DFT results

## Sc2ZnAl3(110) surface (space group Fmmm)
r²SCAN results
work function Φ: 3.88 eV

## C21N(001) surface (space group P-1)
r²SCAN+rVV10 results
work function Φ: 3.50 eV